B3LYP-D4/C-PCM with no outer waters predicts that CdCl<sub>2</sub>(OH)(H<sub>2</sub>O)<sub>2</sub>⁻ (aq) (singlet trigonal-bipyramidal complex) has a bond length r(O-H) at the H bearing the most positive charge of 0.971 Å, a zero-point energy (ZPE) of 156.2 kJ mol⁻¹ and a coordination number of Cd of 5.
LAK with a full core hole on r2SCAN geometries predicts that an O atom (of a hydroxyl; neighbours Zn at 1.99 Å (which has 4 O), In at 2.17 Å (5 O), In at 2.59 Å (6 O); H at 1.010 Å; 1.01 Å from the defect) at interstitial H (charge +1; as a hydroxyl; nearest metals Zn at 2.4 Å, In at 2.6 Å, In at 2.7 Å, Zn at 2.8 Å and Ga at 2.9 Å) in amorphous In-Ga-Zn-O (In:Ga:Zn = 2:2:1) (remark: such values missed their lab check; a learned potential made the glass) has a change in oxygen K-edge X-ray absorption onset energy from that of the same atom without the defect of 1.70 eV and a centre-of-gravity shift of the O K-edge absorption spectrum with respect to the same atom in the defect-free cell of 0.91 eV.
HISS gives near-interface trivalent silicon (two N back bonds, one O back bond), Si<sub>4</sub>O<sub>5</sub>N<sub>2</sub> on Si(001) (1.9 Å into the amorphous Si4O5N2 from interface 1, total charge 0, reaction: Si-H + H2O → Si-OH + H2) (remark: one path at one site in one model; not checked against measurements) a barrier for the forward reaction of 2.04 eV, a reverse energy barrier of 2.62 eV and a reaction energy, ΔE of -0.58 eV.
PW6B95-D3(BJ)//ωB97X-D3(BJ) gives the reactant complex of the gas-phase ligand exchange AlH(CH3)2 + SiH3N(CH3)2 → AlH(N(CH3)2)(CH3) + SiH3CH3 (S = 0) (remark: not checked against measurements) an enthalpy change from the free reactants at 298 K of -98.3 kJ mol⁻¹.
harmonic transition-state theory on optB88-vdW//rev-vdW-DF2 gives Mo(NH<sub>2</sub>)I<sub>4</sub>* → Mo(HI)(NH)I<sub>3</sub>* on the Mo/N-terminated β-Mo<sub>2</sub>N(001) surface (remark: the same calculation in rev-vdW-DF2 missed its lab check on barriers; the program warned about an electronic state; only an estimate, as no saddle converged) a decadic logarithm of the backward rate coefficient in s⁻¹ at 300 °C of 12.6.
harmonic transition-state theory on RPBE//rev-vdW-DF2 gives Zn(C<sub>2</sub>H<sub>5</sub>)_ads + RhF<sub>6</sub>_ads → Zn(C<sub>2</sub>H<sub>5</sub>)F_ads + RhF<sub>5</sub>_ads over Rh(111) (remark: the saddle is only one stage's, and another may be higher; a lower minimum than the products' lies just after the saddle; DFT didn't follow the whole path) a log10 of the reverse reaction rate per site in s⁻¹ at unit coverages and 300 °C of 4.1.
r2SCAN gives N migration by the vacancy mechanism in 3C-SiC (F-43m) (path: the lowest for long-range travel, on C's site, paired with a vacancy of C, charge +1) (remark: a rival form or path lies close; not checked against measurements) an activation energy for migration under hydrostatic strain, volume change -1.5% of 4.076 eV, an activation energy for migration under hydrostatic strain, volume change +1.5% of 4.007 eV, a migration energy at -2% biaxial strain in the (001) plane for the most favorable orientation of 3.895 eV, a migration energy at +2% biaxial strain in the (001) plane for the most favorable orientation of 3.760 eV, an E<sub>m</sub> under [110] uniaxial stress at -1% strain (most favourable orientation) of 3.999 eV and an E<sub>m</sub> under [110] uniaxial stress at +1% strain (most favourable orientation) of 3.963 eV.
transition-state theory on r2SCAN+rVV10 gives RuO4 adsorbed on a full inhibitor layer of methanesulfonic acid (bound by MeSO3H + NH2* → CH3SO3* + NH3; 3.4 per nm²), less one molecule per cell, on amorphous Si3N4 with 4.3 NH2 and 4.3 NH per nm² (1.16 nm² cell, gas at 10 Pa) (remark: not checked against measurements; one patch of a glass that a learned potential made; the slab has a lower form; with estimated vibrations) a log₁₀ of the equilibrium fractional surface coverage of the undissociated molecule at 250 °C, reactions excluded of -5.3.
r2SCAN+rVV10 predicts that antipolar o-ZrO<sub>2</sub> (Pbca) with 3.12% Ba cation substitution compensated by 1.56% vacancies on the O sublattice (Zr<sub>31</sub>BaO<sub>63</sub> SQS supercell, one configuration, matched to the polar phase's (001) plane at -2% biaxial strain, own lowest-energy orientation) has a Q<sub>Bader</sub>(Ba), mean of 1.54 e, a Q<sub>Bader</sub>(Zr), mean of 2.68 e and a Q<sub>Bader</sub>(O), mean of -1.34 e.
r2SCAN on HSE06 geometries gives Li on Hf's site in monoclinic HfO2 (P21/c) (charge -2, spin 1/2, about C1 symmetry, nucleus: Li with 5 O at 1.93 to 2.27 Å, part of the defect, 2.18 Å from the atom with the most spin) (remark: this charge is never the stable one) an a<sub>iso</sub>(⁷Li) of -2.47 MHz, an anisotropic ⁷Li hyperfine constant b (A∥ = a + 2b) of 1.93 MHz, an e²qQ/h for ⁷Li of -0.08 MHz and a spin density integrated over the atom's Voronoi cell of -0.004 electrons.
LDA on r2SCAN+rVV10 geometries predicts that a metal–ferroelectric–metal stack (P4mm BaTiO<sub>3</sub> (001) film, TiN (001) electrodes, short-circuited) (16 cation planes thick, ending in TiO2 below and BaO above, rock-salt TiN strained to fit the film, abrupt single-domain model, polarized away from the top interface) (remark: the same calculation in HSE06 missed its lab check; the electrode is strained by up to 6.1%; carriers spilled into the film in r2SCAN+rVV10, so barriers and fields reflect a pinned band edge, not the interface; rough, as the potential in the film isn't linear) has a φ<sub>Bn</sub> at the interface where P points from the electrode into the film of -0.53 eV, an electron Schottky barrier height with polarization pointing toward the interface of -0.09 eV, a depth of the valence-band maximum below the electrode Fermi level (P away from the interface) of 2.31 eV and a p-type Schottky barrier with polarisation pointing towards the interface of 1.87 eV.
rev-vdW-DF2//r2SCAN+rVV10 predicts that the reaction 1/2 F2(g) → F(surface) on F-covered Cu(110) at a coverage of 5.6 F atoms/nm², starting from the clean surface (0.72 nm² slab cell) (remark: r2SCAN+rVV10 missed its lab check) has an average ΔE of reaction over the coverage range from zero to the present coverage of -3.10 eV and a mean energy change of the reaction on going from 2.8 nm⁻² to this coverage of -3.06 eV.
LAK on r2SCAN geometries gives a Ga atom (bonded to 4 O; 3.93 Å from the defect) at an O vacancy (charge +2; the missing O was bonded to 2 In and 1 Ga; nearest metals Ga at 2.4 Å, In at 2.6 Å, Ga at 3.2 Å, In at 3.3 Å and Zn at 3.4 Å) in amorphous In-Ga-Zn-O (In:Ga:Zn = 3:1:2) (remark: such values missed their lab check; a learned potential made the glass) a ⁷¹Ga quadrupole coupling constant (C_Q) of 16.7 MHz.
rev-vdW-DF2 gives a 6-atom Ru cluster on bare wurtzite ZnO(10-10) (unreacted with the surface) (remark: the same calculation in r2SCAN+rVV10 missed its lab check; the flat form isn't level) an energy of the heaped or upright form less the flat-lying form of -0.77 eV.
r2SCAN with a full core hole gives the mean spectrum of 8 random O atoms in amorphous In-Ga-Zn-O (In:Ga:Zn = 2:1:1) (sample 4, generated by quenching, no defect introduced, smeared by 1 eV, energy axis anchored to the peak position measured for ZnO) (remark: such values missed their lab check; a learned potential made the glass) a leading-edge position of the O K-edge XAS at σ<sub>abs</sub> = 0.25 Mb of 531.65 eV, a centroid energy of the O K-edge absorption spectrum between 528 and 548 eV of 538.46 eV, a photon energy of the 1st of 2 absorption maxima at the oxygen K edge of 533.3 eV and a position of the 2nd of 2 oxygen K-edge absorption peaks of 537.7 eV.
HSE06-D3(BJ)//r2SCAN+rVV10 predicts that the reaction O-H* + Hf(NMe2)4 → O-Hf(NMe2)3* + HNMe2 (Hf(NMe2)4 = tetrakis(dimethylamido)hafnium) at a full inhibitor layer of benzotriazole (bound by benzotriazole + OH* → C6H4N3* + H2O; 2.1 per nm²), less one molecule per cell, on amorphous SiO<sub>2</sub> surface with an OH density of 4.1 nm⁻² (in-plane cell area 1.45 nm²) (remark: not checked against measurements; one patch of a glass that a learned potential made; the reference layer relaxed to a lower form; the slab has a lower form) has a transition-state level, with the zero of energy at the separated reactants of -0.56 eV, an activation barrier relative to the adsorbed state of 0.29 eV, a reaction energy from the separated reactants to the adsorbed products of -2.34 eV and a reaction energy to the fully separated products, referenced to the separated reactants of -1.60 eV.
rev-vdW-DF2//r2SCAN+rVV10 predicts that the reaction Ga(NH3)* + 3 F* → Ga vacancy + GaF3(NH3)(g) at a top Ga atom (originally bonded to 3 F and 2 O) on F-terminated β-Ga<sub>2</sub>O<sub>3</sub>(010) (11.6 F/nm²) (1.37 nm² slab cell) (remark: not checked against measurements; the surface is metastable, as it has a lower form) has an energy change on desorption of the etch product of 4.42 eV.
r2SCAN predicts that an In atom (neighbours O at 2.08, 2.10, 2.19, 2.19 and 2.20 Å; nearest metal Ga at 3.08 Å; 1.92 Å from the defect) at an O vacancy (charge +2; the missing O was bonded to 3 In; nearest metals In at 1.9 Å, In at 2.2 Å, In at 2.6 Å, In at 3.5 Å and In at 3.7 Å) in amorphous In-Ga-Zn-O (In:Ga:Zn = 10:1:1) (remark: such values missed their lab check, which had only other elements; a learned potential made the glass; the structure isn't a minimum in HSE06; includes a lasting rearrangement of the glass) has a C_Q(¹¹⁵In) of -285 MHz and an asymmetry parameter of the nuclear quadrupole interaction of 0.61.
PBE0-D3(BJ) gives gaseous BCl2(SH) a B-Cl bond length (central atom to ligand) of 1.747 Å, a B-S bond length (central atom to ligand) of 1.787 Å, an IAO partial charge of the central B atom of 0.04 e and a Bader charge of the central B atom of 1.95 e.
r2SCAN+rVV10 predicts that wurtzite ZnO with Li on 4.17% of the cation sites and In on 4.17% of the cation sites (stress-free, one quasi-random Zn44Li2In2O48 cell, lowest unconstrained path found for polarization reversal in 48 formula units) has a volume per cation site at the transition state of 24.06 Å3, an axial ratio c/a at the transition state of 1.601 and a calculated electronic band gap (at the transition state) of 1.1 eV.
r2SCAN predicts that a-HfO<sub>2</sub> sandwiched between two Ru(0001) electrodes (interface number 1) (remark: one small model of the interface) has an area-normalized count of Ru–Hf bonds linking electrode and oxide of 6.3 per nm², an average Ru-Hf bond length at the electrode/oxide interface, from electrode to oxide of 3.14 Å, an area-normalized count of Ru–O bonds linking electrode and oxide of 9.5 per nm² and an average Ru-O bond length at the electrode/oxide interface, from electrode to oxide of 2.25 Å.
RPBE//rev-vdW-DF2 predicts that the reaction TiCpCl3* → TiCl3* + (Cp)* on Si-terminated C54-TiSi2(111) precovered with 8.8 Cl per nm² (slab cell with a surface area of 1.36 nm²) (remark: the surface itself rearranges; counts from the reactant's rearranged layer; the top may be too high, as its layer is in a higher form than the reactant's; the search may have missed a lower arrangement of the layer; may include a further rebuilding of the surface; a lower path may have been missed; only an estimate, as no saddle converged) has a transition-state energy referenced to the vapor-phase reactant of 4.90 eV.
PBEsol ΔSCF on r2SCAN+rVV10 geometries predicts that a Cl atom (in Cl3MoO; bonded to Mo) of reacted MoOCl4 (split into Cl3MoO (on Ir) and Cl (on Ir)) on pristine Ir(111) (surface coverage 0.98 nm⁻²) (remark: not checked against measurements; other products may be lower; a charge-transfer final state, so the main line may lie higher) has a ΔBE(Cl 2p3/2) vs. Cl bonded to Mo in MoOCl<sub>4</sub>(g) (adsorbate-free surface work function Φ added) of -2.10 eV.
r2SCAN+rVV10 predicts that monoclinic HfO<sub>2</sub>, space group P21/c, with Ce substituted on 6.25% of the cation sublattice (Hf<sub>30</sub>Ce<sub>2</sub>O<sub>64</sub> SQS supercell, one configuration, matched to the polar phase's (001) plane at 0% biaxial strain, own lowest-energy orientation) has a monoclinic angle of 98.5 °, an average volume per cation of 34.51 Å3 and a (σ<sub>xx</sub> + σ<sub>yy</sub>)/2 with z along the plane normal, tensile positive of -0.9 GPa.
PBEsol ΔSCF on r2SCAN+rVV10 geometries predicts that a C atom (bonded to 2 H and 2 C) of gaseous 1-isopropylcyclopentadiene (iPrCpH) (free gas-phase molecule) has a C 1s binding energy (referenced to the vacuum level, calibrated to one measured line) of 290.68 eV and a carbon 1s core-electron binding energy shift (ΔCEBE) from C bonded to 4 H in gaseous CH<sub>4</sub> of -0.16 eV.
HSE06 predicts that Ni interstitial impurity inside a free-standing trigonal-prismatic (2H) MoTe<sub>2</sub> monolayer (remark: such sites, shapes and spins missed their lab check) has a net magnetic moment from spin at q = +1 of 1 μB, a nearest-neighbor Ni–Mo distance in charge state +1 of 2.38 Å, a Bader charge of the Ni atom in charge state +1 of -0.23 e, a net magnetic moment from spin at q = 0 of 0.0 μB, a nearest-neighbor Ni–Mo distance in charge state 0 of 2.37 Å and a Bader charge of the Ni atom in charge state 0 of -0.27 e.
binary-encounter-Bethe (BEB) theory on Hartree-Fock orbitals with an ωB97M-V threshold predicts that gaseous HfMe4 (name: tetramethylhafnium) (remark: not checked against measurements; Hartree-Fock's electronic state may differ from DFT's) has a Maxwellian electron-impact ionization rate coefficient at T<sub>e</sub> = 2 eV of 5.7e-16 m³/s, a Maxwellian electron-impact ionization rate coefficient at T<sub>e</sub> = 3 eV of 4.3e-15 m³/s, a Maxwellian electron-impact ionization rate coefficient at T<sub>e</sub> = 5 eV of 2.6e-14 m³/s and a Maxwellian electron-impact ionization rate coefficient at T<sub>e</sub> = 10 eV of 1.3e-13 m³/s.
B2GP-PLYP-D3(BJ)//ωB97X-D3(BJ) predicts that the gas-phase dissociative electron attachment e⁻ + Ni(EtCp)(OH) → Ni(EtCp) + OH⁻ (remark: not checked against measurements) has a thermochemical onset at 0 K of 1.83 eV.
r2SCAN+rVV10 gives hexafluorobutadiene adsorbed on bare rutile TiO2(110) (adsorbed without dissociation, 0.87/nm²) (remark: the gap nearly closes, so it's sensitive to the cell and method) a surface deformation energy of 5.04 eV, an adsorbate distortion energy of 3.21 eV, an interaction energy of the deformed adsorbate and surface of -9.84 eV and a non-local van der Waals contribution to the adsorption energy of -0.58 eV.
rev-vdW-DF2 predicts that tricarbonyl(1,3-cyclohexadiene)ruthenium adsorbed on Mo(110), with half a layer of O in threefold hollows (2×1) (coverage 0.89 per nm², reacted: split into RuC8H8O2 (on Mo and O) and CO (on Mo), 3 Ru-C bonds opened) (remark: not checked against measurements; other products may be lower) has a ΔE<sub>ads</sub>, reactive, from the gas phase (exothermic < 0) of -1.64 eV.
r2SCAN-D4/SMD//B3LYP-D4 gives the aqueous Si-Si bond oxidation reaction Si(OH)<sub>3</sub>-SiH<sub>3</sub> + H<sub>2</sub>O<sub>2</sub> (cluster model of silicon) (6 additional explicit water molecules, 1 M etchant, stepwise oxidation) (remark: this method missed its lab check; in ωB97M-V/SMD it lies below a neighboring minimum, so is no barrier from that side) a relative Gibbs energy of TS1 (Si-O bond forming and H transfer, 25 °C, separated reactants taken as zero) of 54.6 kJ mol⁻¹.
r2SCAN+rVV10 gives an unsaturated Si bond (backing atoms Ge, Ge, O) in the vicinity of the boundary between HfO<sub>2</sub>/SiO<sub>2</sub> and Si<sub>0.75</sub>Ge<sub>0.25</sub>(001) constrained to the Si in-plane lattice parameter (0.4 Å into the Si0.75Ge0.25 from interface 4, the lower (001) face of Si0.75Ge0.25 against SiO2, total charge 0, reaction: Si-H + H2O → Si-OH + H2) (remark: one path at one site in one model; not checked against measurements) a barrier for the forward reaction of 2.44 eV.